Relaxed structures from a DFT study of these cases:
- S on N's site with added H near the interface of Al2O3 on GaN(0001)
- S on N's site near the interface of Al2O3 on GaN(0001)

They can include metastable forms and reference structures, such as a clean host or a free molecule. Learned potentials proposed many of the starting structures, and made any amorphous part.

A periodic cell (Al52Ga75H5N74O79S, charge +1, net moment 1 μB), relaxed in HSE06:
286
Lattice="11.4785 0 0 -0.4415 11.47 0 -0.3313 -0.3754 23.6772" pbc="T T T"
N 7.854 5.499 0.03
N 0.793 10.093 0.028
N 8.735 2.456 0.1
N 2.526 4.006 0.072
N 10.95 4.789 0.117
N 6.962 8.556 0.148
N 6.539 0.173 0.226
N 0.335 1.686 0.172
N 4.75 6.268 0.15
N 1.682 7.066 0.248
N 3.907 9.369 0.175
N 10.04 7.838 0.277
N 9.155 10.89 0.276
Ga 5.16 1.484 0.658
Ga 2.157 2.188 0.672
Ga 10.472 3.003 0.739
Ga 7.354 3.739 0.657
Ga 4.319 4.472 0.722
Ga 2.545 10.627 0.727
Ga 8.299 0.731 0.838
Ga 1.223 5.245 0.781
Ga 9.567 6.012 0.775
Ga 6.553 6.753 0.758
Ga 3.488 7.578 0.79
Ga 0.334 8.366 0.809
Ga 5.668 9.83 0.815
Ga 10.965 11.34 0.786
Ga 8.683 9.087 0.874
N 2.113 2.189 2.645
N 5.187 1.444 2.653
N 10.498 2.962 2.693
N 7.399 3.731 2.663
N 4.323 4.494 2.686
N 1.228 5.267 2.741
N 9.598 6.029 2.727
N 6.527 6.791 2.724
N 3.45 7.57 2.729
N 0.343 8.347 2.745
N 2.541 10.62 2.697
N 10.953 11.38 2.732
N 8.289 0.69 2.768
N 8.723 9.094 2.801
N 5.651 9.857 2.755
Ga 3.438 0.931 3.322
Ga 0.354 1.701 3.338
Ga 8.723 2.481 3.349
Ga 5.646 3.214 3.315
Ga 2.574 3.955 3.285
Ga 10.906 4.744 3.311
Ga 7.833 5.502 3.344
Ga 4.762 6.275 3.34
Ga 1.681 7.083 3.321
Ga 6.509 0.186 3.352
Ga 10.056 7.807 3.375
Ga 6.958 8.57 3.393
Ga 3.874 9.362 3.355
Ga 0.795 10.122 3.388
Ga 9.181 10.885 3.386
N 2.569 3.958 5.25
N 6.521 0.18 5.305
N 3.432 0.93 5.288
N 0.352 1.703 5.307
N 8.737 2.465 5.309
N 5.647 3.221 5.284
N 10.907 4.742 5.271
N 7.843 5.517 5.304
N 4.751 6.287 5.306
N 1.673 7.082 5.275
N 10.068 7.803 5.337
N 6.97 8.585 5.34
N 3.871 9.356 5.312
N 0.785 10.114 5.339
N 9.191 10.879 5.34
Ga 1.228 5.262 5.626
Ga 8.29 0.675 5.945
Ga 5.192 1.443 5.935
Ga 2.115 2.192 5.946
Ga 7.41 3.735 5.935
Ga 4.324 4.494 5.908
Ga 6.525 6.796 5.939
Ga 3.436 7.573 5.934
Ga 5.641 9.869 5.942
Ga 11.391 -0.074 5.983
Ga 10.5 2.962 5.95
Ga 9.602 6.024 5.951
Ga 0.344 8.332 5.972
Ga 8.748 9.091 5.966
Ga 2.55 10.626 5.96
N -0.08 -0.063 7.947
N 8.289 0.647 7.902
N 5.187 1.442 7.89
N 2.133 2.143 7.914
N 10.469 2.924 7.915
N 7.434 3.737 7.892
N 4.362 4.494 7.865
S 1.212 5.272 7.917
N 9.555 6.034 7.916
N 6.516 6.822 7.888
N 3.454 7.606 7.897
N 0.331 8.369 7.94
N 8.77 9.087 7.921
N 5.65 9.885 7.893
N 2.54 10.607 7.917
Ga 6.521 0.191 8.55
Ga 8.709 2.409 8.537
Ga 5.683 3.215 8.5
Ga 4.76 6.299 8.5
Ga 6.983 8.617 8.512
Ga 3.905 9.387 8.54
Ga 3.45 0.883 8.583
Ga 0.352 1.691 8.641
Ga 2.772 3.786 8.647
Ga 7.79 5.54 8.559
Ga 10.062 7.792 8.598
Ga 0.777 10.138 8.617
Ga 9.197 10.875 8.576
Ga 10.629 4.669 8.694
Ga 1.739 7.33 8.687
H 0.764 3.394 9.549
N 5.647 3.253 10.425
N 4.781 6.32 10.423
N 6.99 8.668 10.445
N 6.494 0.244 10.496
N 3.407 0.92 10.54
N 8.747 2.448 10.475
N 7.805 5.536 10.524
N 3.86 9.376 10.481
N 9.221 10.879 10.524
N 2.646 3.961 10.57
N 10.831 4.744 10.622
N 1.706 7.054 10.608
N 10.073 7.75 10.551
N 0.807 10.016 10.582
N 0.347 1.614 10.671
Ga 1.225 5.216 11.01
Ga 7.404 3.715 11.06
Ga 4.425 4.561 11.116
Ga 6.513 6.881 11.082
Ga 3.514 7.597 11.123
Ga 8.77 9.109 11.102
Ga 5.639 9.925 11.073
Ga 8.283 0.663 11.175
Ga 5.163 1.518 11.165
Ga 10.464 2.898 11.203
Ga 2.544 10.609 11.22
Ga 2.138 2.185 11.264
Ga 9.504 6.043 11.322
Ga 0.325 8.25 11.3
Ga -0.516 11.246 11.321
H 8.328 0.622 12.712
O 1.09 5.031 12.836
O 6.591 7.408 12.839
O 4.812 1.94 12.925
O 7.322 3.367 12.876
O 4.797 4.785 12.948
O 3.898 7.512 12.909
O 9.083 8.961 12.927
O 5.329 10.003 12.883
O 1.834 2.461 13.081
O 10.387 2.995 13.114
O -0.242 10.692 13.107
O 2.556 10.839 13.098
O 9.017 6.142 13.16
O 0.225 7.846 13.184
Al 8.142 7.687 13.687
Al 5.606 3.293 13.76
Al 0.498 3.601 13.818
Al 5.306 8.396 13.827
Al 8.706 2.905 13.918
Al 4.048 6.077 13.939
Al 0.843 6.373 13.957
Al 4.162 10.9 13.951
Al 10.569 9.2 14.099
Al 1.13 11.135 14.326
Al 2.82 2.402 14.576
O 8.651 1.324 14.756
O -0.289 5.226 14.829
O 2.44 6.189 14.761
Al 9.332 5.746 14.941
O 6.972 8.631 14.864
O 5.527 0.484 15.013
O 4.124 3.575 15.01
O 4.258 9.43 14.984
O 5.094 6.876 15.075
O 9.642 7.633 15.114
O 3.039 0.738 15.229
O 0.416 0.785 15.186
O 6.671 2.977 15.224
O 8.972 4.028 15.199
O 0.705 9.621 15.244
O 9.443 10.251 15.226
Al 10.143 0.506 15.378
O 1.343 3.152 15.384
Al 7.023 1.168 15.598
O 7.527 5.95 15.677
Al 7.966 9.646 15.955
Al 6.508 7.332 16.143
Al 7.459 4.227 16.304
Al 4.501 0.839 16.509
Al 2.428 6.491 16.512
Al -0.156 5.066 16.637
O 7.252 11.098 16.561
Al 0.614 1.975 16.655
Al 4.345 3.953 16.741
Al 4.071 9.161 16.672
O 10.322 1.451 16.845
O 2.589 8.216 16.845
O 0.748 6.506 16.873
Al 0.973 9.085 16.896
O 9.735 5.828 16.96
Al 9.615 7.611 17.04
O 7.968 8.28 17.092
O 6.146 1.44 17.206
O 3.806 2.361 17.288
O 5.919 4.515 17.377
O 3.229 5.211 17.416
O 5.328 8.06 17.361
O 10.764 8.9 17.445
O -0.017 3.561 17.52
O 3.977 10.755 17.466
O 8.505 3.827 17.781
Al 9.558 2.466 18.034
Al 7.143 0.371 18.082
O 1.501 1.401 18.133
O 1.548 9.852 18.474
Al 9.059 5.36 18.705
O 8.492 1.19 18.757
Al 3.287 2.322 18.976
O 9.693 7.213 19.001
Al 5.066 7.685 19.075
Al 10.273 9.318 19.123
Al 1.529 -0.022 19.209
Al 5.885 4.642 19.207
O 5.905 10.799 19.253
O -0.634 11.029 19.313
Al 0.304 3.47 19.392
O 2.127 3.681 19.358
Al 2.923 5.322 19.375
O 4.642 6.018 19.425
O 3.739 8.818 19.429
O 8.681 10.126 19.364
Al 4.089 10.656 19.362
O 10.555 2.202 19.508
O 10.702 4.96 19.46
O 1.666 6.646 19.451
O 3.387 0.604 19.601
Al 9.856 0.507 19.681
O 4.794 3.279 19.669
O 7.53 5.209 19.706
Al 1.936 8.449 19.65
Al -0.201 6.668 19.817
O 6.493 8.104 19.942
Al 7.111 9.694 19.87
O 0.107 8.503 20.081
O 1.578 -0.281 21.134
O 6.727 2.098 21.335
O 0.531 3.626 21.313
O 3.039 5.141 21.299
O 3.975 10.626 21.319
O 9.313 0.633 21.411
O 3.399 2.286 21.546
Al 5.234 2.944 21.546
O 5.801 4.773 21.52
O 2.033 8.652 21.468
O 8.956 3.861 21.582
Al 7.597 5.132 21.643
O 10.778 6.323 21.556
O 7.239 9.76 21.638
Al 3.162 0.457 21.665
O 8.015 6.922 21.724
O 4.827 7.647 21.738
O 10.025 9.267 21.736
Al 0.473 9.595 21.758
Al 8.338 2.137 21.889
Al 2.232 3.646 21.853
Al 10.601 4.524 21.905
Al 6.629 8.072 21.885
Al 4.477 5.9 21.963
Al 3.661 9.008 21.995
Al 9.621 7.532 22.129
Al 8.762 10.48 22.134
H -0.02 1.282 22.831
H 6.244 -0.236 22.885
H 1.344 6.716 22.907
N 3.094 0.51 23.641
N 5.26 2.864 23.64

A periodic cell (Al52Ga75H5N74O79S), relaxed in HSE06:
286
Lattice="11.4785 0 0 -0.4415 11.47 0 -0.3313 -0.3754 23.6772" pbc="T T T"
N 7.855 5.502 0.024
N 0.793 10.095 0.021
N 8.734 2.457 0.094
N 2.527 4.008 0.067
N 10.95 4.791 0.109
N 4.753 6.27 0.145
N 6.965 8.558 0.147
N 6.541 0.173 0.22
N 0.336 1.687 0.162
N 1.684 7.071 0.242
N 3.91 9.371 0.172
N 10.042 7.841 0.272
N 9.158 10.89 0.27
Ga 5.163 1.485 0.657
Ga 2.157 2.189 0.67
Ga 10.473 3.005 0.734
Ga 7.354 3.742 0.656
Ga 4.321 4.475 0.72
Ga 2.546 10.627 0.726
Ga 8.301 0.73 0.835
Ga 1.223 5.25 0.776
Ga 9.568 6.016 0.773
Ga 6.554 6.755 0.762
Ga 3.491 7.579 0.79
Ga 0.335 8.369 0.81
Ga 5.671 9.832 0.818
Ga 10.966 11.342 0.784
Ga 8.686 9.089 0.878
N 5.191 1.447 2.644
N 2.115 2.191 2.635
N 10.495 2.965 2.681
N 7.395 3.737 2.654
N 4.325 4.498 2.678
N 1.228 5.274 2.729
N 9.596 6.034 2.719
N 6.528 6.793 2.724
N 3.455 7.573 2.724
N 0.341 8.355 2.742
N 2.541 10.62 2.69
N 10.954 11.383 2.724
N 8.29 0.688 2.759
N 8.726 9.097 2.802
N 5.653 9.859 2.753
Ga 3.441 0.931 3.317
Ga 0.354 1.705 3.336
Ga 8.717 2.483 3.341
Ga 5.644 3.218 3.319
Ga 2.574 3.96 3.28
Ga 10.906 4.749 3.306
Ga 4.763 6.276 3.348
Ga 1.682 7.092 3.318
Ga 6.512 0.189 3.355
Ga 7.836 5.505 3.351
Ga 10.057 7.808 3.385
Ga 6.96 8.573 3.4
Ga 3.875 9.364 3.358
Ga 0.793 10.13 3.396
Ga 9.185 10.89 3.395
N 2.567 3.966 5.231
N 6.522 0.18 5.301
N 3.44 0.926 5.268
N 0.351 1.713 5.289
N 8.719 2.466 5.286
N 5.639 3.226 5.281
N 10.906 4.75 5.252
N 7.848 5.52 5.306
N 4.752 6.287 5.309
N 1.674 7.098 5.26
N 10.069 7.804 5.342
N 6.974 8.587 5.343
N 3.873 9.359 5.31
N 0.781 10.128 5.342
N 9.198 10.887 5.344
Ga 1.226 5.272 5.615
Ga 8.29 0.679 5.949
Ga 5.192 1.444 5.938
Ga 2.121 2.194 5.934
Ga 10.485 2.967 5.932
Ga 7.404 3.737 5.94
Ga 4.31 4.493 5.929
Ga 6.527 6.796 5.949
Ga 3.435 7.576 5.939
Ga 5.642 9.871 5.948
Ga -0.082 -0.046 6.017
Ga 9.611 6.019 5.975
Ga 0.345 8.344 5.98
Ga 8.754 9.097 5.978
Ga 2.55 10.631 5.965
N 8.285 0.642 7.901
N 5.199 1.438 7.888
N 2.177 2.124 7.861
N 10.403 2.925 7.851
N 7.405 3.742 7.891
N 4.325 4.49 7.88
S 1.22 5.326 7.876
N 9.58 6.014 7.934
N 6.519 6.818 7.894
N 3.461 7.613 7.898
N 0.328 8.396 7.944
N 8.778 9.095 7.928
N 5.652 9.883 7.895
N 2.544 10.604 7.918
N -0.067 0.001 7.973
Ga 8.693 2.415 8.522
Ga 5.655 3.223 8.504
Ga 4.754 6.288 8.502
Ga 6.989 8.618 8.514
Ga 3.906 9.389 8.544
Ga 6.525 0.191 8.552
Ga 3.455 0.886 8.571
Ga 7.808 5.535 8.561
Ga 10.065 7.783 8.6
Ga 0.765 10.175 8.625
Ga 9.22 10.897 8.583
Ga 0.381 1.84 8.698
Ga 2.686 3.776 8.67
Ga 10.696 4.611 8.715
Ga 1.738 7.352 8.685
H 0.736 3.395 9.385
N 5.653 3.251 10.432
N 4.776 6.32 10.426
N 6.983 8.665 10.447
N 6.493 0.242 10.499
N 3.402 0.923 10.535
N 8.755 2.449 10.466
N 7.795 5.537 10.528
N 3.855 9.372 10.487
N 9.212 10.871 10.531
N 2.669 3.962 10.599
N 1.698 7.037 10.603
N 10.064 7.753 10.555
N 0.803 10.006 10.591
N 10.803 4.759 10.657
N 0.334 1.555 10.752
Ga 1.211 5.177 10.99
Ga 7.412 3.71 11.057
Ga 4.425 4.557 11.119
Ga 6.504 6.879 11.075
Ga 3.501 7.588 11.119
Ga 8.764 9.107 11.097
Ga 5.635 9.925 11.072
Ga 8.288 0.668 11.168
Ga 5.156 1.518 11.162
Ga 10.489 2.892 11.192
Ga 2.535 10.615 11.213
Ga 2.109 2.188 11.253
Ga 9.497 6.041 11.322
Ga 0.323 8.239 11.291
Ga -0.523 11.236 11.343
H 8.322 0.642 12.709
O 1.099 5.019 12.836
O 6.569 7.41 12.839
O 4.831 1.918 12.937
O 7.332 3.364 12.881
O 3.881 7.504 12.913
O 9.068 8.957 12.932
O 5.322 10.002 12.885
O 4.812 4.782 12.958
O 1.849 2.459 13.094
O 10.394 2.993 13.126
O -0.249 10.658 13.128
O 2.551 10.844 13.101
O 8.994 6.148 13.169
O 0.219 7.836 13.186
Al 8.12 7.687 13.676
Al 5.615 3.288 13.754
Al 0.51 3.586 13.807
Al 5.287 8.394 13.821
Al 8.724 2.903 13.911
Al 4.044 6.068 13.94
Al 0.844 6.361 13.941
Al 4.16 10.909 13.945
Al 10.562 9.18 14.097
Al 1.126 11.12 14.32
Al 2.822 2.4 14.584
O 8.655 1.328 14.767
O -0.295 5.237 14.831
O 2.434 6.183 14.769
Al 9.328 5.749 14.933
O 6.964 8.627 14.869
O 5.532 0.472 15.023
O 4.122 3.574 15.016
O 4.244 9.431 14.982
O 5.083 6.875 15.08
O 9.648 7.633 15.124
O 3.044 0.74 15.242
O 0.42 0.779 15.183
O 6.663 2.976 15.235
O 8.971 4.029 15.201
O 9.443 10.243 15.234
O 0.716 9.617 15.258
Al 10.146 0.497 15.374
O 1.338 3.153 15.396
Al 7.024 1.17 15.6
O 7.524 5.949 15.685
Al 7.964 9.642 15.956
Al 6.502 7.329 16.141
Al 7.463 4.224 16.305
Al 4.501 0.834 16.509
Al 2.422 6.477 16.518
Al -0.166 5.05 16.63
O 7.252 11.094 16.564
Al 0.614 1.962 16.65
Al 4.353 3.948 16.742
Al 4.065 9.154 16.668
O 10.328 1.426 16.852
O 0.754 6.464 16.918
O 2.585 8.204 16.858
Al 0.98 9.094 16.905
O 9.732 5.827 16.97
Al 9.618 7.61 17.035
O 7.97 8.278 17.096
O 6.146 1.436 17.212
O 3.811 2.358 17.295
O 5.924 4.513 17.384
O 3.241 5.207 17.424
O 5.327 8.061 17.362
O -0.045 3.543 17.522
O 10.774 8.891 17.453
O 3.976 10.747 17.468
O 8.508 3.82 17.784
Al 9.574 2.465 18.028
Al 7.149 0.37 18.082
O 1.499 1.398 18.136
O 1.556 9.855 18.482
Al 9.062 5.356 18.703
O 8.497 1.192 18.755
Al 3.29 2.322 18.98
O 9.698 7.218 19.011
Al 5.068 7.684 19.074
Al 10.271 9.305 19.129
Al 1.529 -0.023 19.213
Al 5.889 4.642 19.211
O 5.907 10.798 19.253
O -0.633 11.019 19.318
Al 0.304 3.465 19.392
O 2.125 3.68 19.352
Al 2.928 5.319 19.372
O 4.646 6.019 19.43
O 3.744 8.816 19.434
O 8.681 10.124 19.361
Al 4.09 10.655 19.358
O 10.56 2.194 19.514
O 10.703 4.957 19.466
O 1.676 6.644 19.465
O 3.39 0.603 19.601
Al 9.858 0.501 19.676
O 4.794 3.282 19.672
O 7.535 5.211 19.706
Al 1.942 8.447 19.653
Al -0.193 6.665 19.813
O 6.496 8.101 19.941
Al 7.111 9.691 19.866
O 0.116 8.501 20.084
O 1.581 -0.28 21.134
O 6.728 2.099 21.327
O 0.534 3.625 21.311
O 3.045 5.136 21.296
O 3.979 10.628 21.317
O 9.311 0.63 21.406
O 3.397 2.286 21.54
Al 5.235 2.945 21.548
O 5.805 4.774 21.515
O 2.039 8.656 21.469
O 8.958 3.86 21.578
Al 7.601 5.133 21.644
O 10.783 6.324 21.554
O 7.239 9.759 21.634
Al 3.165 0.457 21.666
O 8.018 6.923 21.721
O 4.831 7.648 21.736
O 10.025 9.267 21.726
Al 0.476 9.595 21.756
Al 8.338 2.136 21.885
Al 2.234 3.645 21.854
Al 10.603 4.526 21.899
Al 6.632 8.072 21.887
Al 4.481 5.9 21.96
Al 3.666 9.01 21.995
Al 9.625 7.532 22.125
Al 8.763 10.479 22.13
H -0.019 1.282 22.821
H 6.245 -0.238 22.879
H 1.346 6.725 22.901
N 3.097 0.511 23.636
N 5.261 2.866 23.63

A periodic cell (Al52Ga75H5N74O79S), relaxed in HSE06:
286
Lattice="11.4785 0 0 -0.4415 11.47 0 -0.3313 -0.3754 23.6772" pbc="T T T"
N 7.851 5.5 0.023
N 0.797 10.088 0.024
N 8.734 2.455 0.094
N 2.53 4.006 0.062
N 10.95 4.79 0.106
N 4.75 6.274 0.145
N 6.96 8.56 0.148
N 6.539 0.175 0.238
N 0.335 1.681 0.158
N 1.685 7.069 0.239
N 3.907 9.371 0.184
N 10.043 7.844 0.271
N 9.149 10.891 0.272
Ga 5.158 1.485 0.674
Ga 2.157 2.187 0.67
Ga 10.474 3.002 0.735
Ga 7.36 3.738 0.668
Ga 4.326 4.475 0.717
Ga 2.545 10.631 0.742
Ga 1.225 5.247 0.773
Ga 9.566 6.017 0.77
Ga 6.552 6.755 0.763
Ga 3.484 7.577 0.804
Ga 0.339 8.361 0.819
Ga 5.668 9.833 0.83
Ga 10.963 11.332 0.777
Ga 8.301 0.736 0.853
Ga 8.683 9.088 0.878
N 2.114 2.188 2.626
N 5.181 1.446 2.664
N 10.504 2.961 2.674
N 7.411 3.728 2.668
N 4.344 4.498 2.666
N 1.23 5.262 2.715
N 9.588 6.038 2.707
N 6.526 6.794 2.723
N 3.443 7.57 2.74
N 2.54 10.627 2.707
N 10.95 11.354 2.708
N 8.291 0.698 2.779
N 0.348 8.333 2.751
N 8.719 9.093 2.8
N 5.648 9.861 2.765
Ga 0.353 1.68 3.315
Ga 5.655 3.216 3.325
Ga 2.588 3.959 3.266
Ga 10.905 4.752 3.294
Ga 7.834 5.503 3.349
Ga 4.762 6.276 3.347
Ga 6.509 0.194 3.369
Ga 3.424 0.946 3.358
Ga 8.748 2.487 3.384
Ga 1.676 7.056 3.355
Ga 10.056 7.806 3.381
Ga 6.956 8.572 3.402
Ga 3.868 9.364 3.371
Ga 0.794 10.112 3.395
Ga 9.18 10.884 3.392
N 0.332 1.605 5.235
N 2.644 3.978 5.189
N 10.861 4.792 5.216
N 6.519 0.191 5.319
N 3.399 0.963 5.319
N 8.791 2.479 5.34
N 5.675 3.22 5.29
N 7.831 5.524 5.307
N 4.757 6.301 5.31
N 1.663 7.028 5.303
N 10.06 7.816 5.34
N 6.963 8.588 5.347
N 3.862 9.36 5.325
N 0.789 10.082 5.343
N 9.173 10.868 5.342
Ga 1.208 5.154 5.688
Ga 5.17 1.452 5.943
Ga 7.443 3.727 5.944
Ga 4.346 4.497 5.898
Ga 9.593 6.033 5.94
Ga 6.52 6.801 5.946
Ga 3.416 7.564 5.942
Ga 5.635 9.877 5.948
Ga 8.302 0.698 5.952
Ga 2.014 2.279 5.993
Ga 10.638 2.989 6
Ga 0.353 8.301 5.978
Ga 8.741 9.092 5.973
Ga 2.54 10.649 5.967
Ga 10.944 11.364 5.967
H 0.803 3.484 6.627
N -0.082 -0.064 7.941
N 8.286 0.646 7.913
N 5.19 1.441 7.904
N 7.429 3.737 7.907
N 4.358 4.494 7.866
N 9.554 6.035 7.916
N 6.513 6.822 7.898
N 3.454 7.61 7.91
N 8.768 9.087 7.931
N 5.651 9.886 7.902
N 2.543 10.606 7.929
N 2.145 2.118 7.995
N 10.447 2.91 8
S 1.22 5.313 7.989
N 0.331 8.374 7.952
Ga 5.676 3.217 8.504
Ga 4.754 6.297 8.502
Ga 6.982 8.617 8.516
Ga 3.905 9.387 8.542
Ga 6.522 0.193 8.554
Ga 3.46 0.875 8.609
Ga 0.352 1.689 8.648
Ga 8.696 2.406 8.564
Ga 2.761 3.788 8.645
Ga 7.792 5.539 8.559
Ga 10.064 7.79 8.597
Ga 0.776 10.145 8.614
Ga 9.198 10.879 8.575
Ga 10.634 4.67 8.692
Ga 1.741 7.348 8.72
N 5.636 3.256 10.436
N 4.778 6.32 10.431
N 6.492 0.245 10.506
N 8.729 2.444 10.509
N 7.808 5.536 10.53
N 6.992 8.668 10.453
N 3.862 9.377 10.491
N 9.224 10.886 10.528
N 3.414 0.915 10.571
N 2.624 3.964 10.568
N 10.843 4.738 10.619
N 1.709 7.073 10.648
N 10.076 7.751 10.557
N 0.806 10.029 10.588
N 0.35 1.64 10.658
Ga 1.222 5.224 11.005
Ga 7.392 3.719 11.07
Ga 4.402 4.559 11.113
Ga 6.514 6.878 11.082
Ga 3.518 7.601 11.134
Ga 8.775 9.113 11.099
Ga 5.64 9.926 11.074
Ga 8.279 0.658 11.189
Ga 5.162 1.52 11.18
Ga 10.463 2.905 11.189
Ga 2.545 10.61 11.229
Ga 2.132 2.193 11.251
Ga 9.515 6.034 11.314
Ga 0.324 8.266 11.308
Ga -0.51 11.275 11.309
H 8.311 0.588 12.727
O 1.086 5.036 12.839
O 6.595 7.4 12.844
O 4.813 1.948 12.944
O 7.316 3.383 12.893
O 4.781 4.786 12.95
O 3.903 7.515 12.922
O 9.084 8.967 12.93
O 5.338 9.996 12.89
O 1.834 2.463 13.08
O 10.387 2.997 13.114
O -0.24 10.707 13.104
O 2.561 10.834 13.117
O 9.024 6.143 13.161
O 0.218 7.86 13.2
Al 8.149 7.687 13.682
Al 5.603 3.307 13.765
Al 0.5 3.6 13.809
Al 5.313 8.387 13.829
Al 8.711 2.911 13.913
Al 4.041 6.076 13.946
Al 0.836 6.377 13.954
Al 4.172 10.885 13.952
Al 10.57 9.214 14.092
Al 1.13 11.149 14.325
Al 2.823 2.413 14.572
O 8.643 1.333 14.759
O -0.295 5.235 14.834
O 2.432 6.197 14.767
Al 9.329 5.747 14.941
O 6.973 8.627 14.867
O 5.517 0.479 15.019
O 4.118 3.59 15.02
O 4.265 9.422 14.991
O 5.095 6.867 15.082
O 9.635 7.635 15.119
O 0.407 0.797 15.177
O 3.025 0.757 15.246
O 6.655 2.981 15.24
O 8.969 4.028 15.203
O 9.441 10.256 15.226
O 0.704 9.641 15.251
Al 10.137 0.512 15.373
O 1.34 3.162 15.384
Al 7.013 1.172 15.598
O 7.526 5.948 15.684
Al 7.966 9.645 15.954
Al 6.507 7.33 16.145
Al 7.458 4.227 16.311
Al 4.49 0.843 16.512
Al 2.42 6.491 16.517
Al 0.613 1.974 16.648
Al -0.163 5.06 16.636
O 7.249 11.097 16.557
Al 4.347 3.958 16.749
Al 4.068 9.157 16.678
O 10.319 1.446 16.845
O 2.579 8.218 16.845
O 0.746 6.489 16.897
Al 0.973 9.105 16.9
O 9.731 5.83 16.965
Al 9.615 7.613 17.04
O 7.968 8.282 17.096
O 6.14 1.435 17.21
O 3.808 2.367 17.301
O 5.921 4.519 17.389
O 3.232 5.218 17.422
O 5.327 8.059 17.363
O 10.766 8.901 17.447
O -0.028 3.553 17.518
O 3.971 10.754 17.465
O 8.505 3.826 17.785
Al 9.562 2.467 18.032
Al 7.144 0.369 18.079
O 1.49 1.396 18.127
O 1.549 9.859 18.477
Al 9.06 5.361 18.706
O 8.492 1.191 18.752
Al 3.306 2.33 18.995
O 9.695 7.22 19.003
Al 5.066 7.686 19.078
Al 10.271 9.314 19.128
Al 1.527 -0.017 19.211
Al 5.889 4.647 19.22
O 5.903 10.796 19.249
O -0.636 11.026 19.318
Al 0.306 3.468 19.39
O 2.129 3.682 19.352
Al 2.924 5.324 19.376
O 4.642 6.021 19.429
O 3.738 8.819 19.418
O 8.677 10.127 19.354
Al 4.086 10.657 19.361
O 10.555 2.2 19.509
O 10.706 4.963 19.453
O 1.671 6.649 19.456
O 3.389 0.605 19.597
Al 9.854 0.506 19.678
O 4.8 3.283 19.675
O 7.535 5.216 19.708
Al 1.939 8.452 19.651
Al -0.197 6.669 19.813
O 6.495 8.103 19.94
Al 7.11 9.693 19.867
O 0.112 8.503 20.08
O 1.58 -0.279 21.133
O 6.73 2.1 21.323
O 0.533 3.63 21.305
O 3.042 5.14 21.294
O 3.975 10.625 21.315
O 9.309 0.633 21.405
O 3.398 2.286 21.534
O 5.802 4.778 21.514
O 10.776 6.325 21.549
O 2.039 8.657 21.466
Al 5.24 2.944 21.559
O 8.957 3.862 21.576
O 7.237 9.763 21.633
Al 3.164 0.456 21.672
Al 7.599 5.136 21.651
O 8.015 6.928 21.723
O 4.825 7.653 21.733
O 10.022 9.273 21.725
Al 0.477 9.597 21.762
Al 8.337 2.138 21.89
Al 2.233 3.647 21.853
Al 10.601 4.526 21.903
Al 6.628 8.076 21.891
Al 4.477 5.905 21.963
Al 3.661 9.012 22.009
Al 9.624 7.536 22.127
Al 8.758 10.483 22.135
H -0.019 1.277 22.817
H 6.246 -0.232 22.896
H 1.353 6.728 22.898
N 3.098 0.509 23.637
N 5.266 2.861 23.633
